Calculated properties

Task: estimate the HSE06 result for an atomically thin sheet of WSSe (strained -1.5% along both in-plane axes) (remark: doubtful).
Answer: electron affinity 3.77 eV